{"compound": "CuWO4", "space_group": "P21/c, no. 14", "system": "(001) surface plane, 5.3 Å thick film", "method": "N12", "remark": "not the ground state", "total magnetic moment per atom [μB per atom]": 0.17}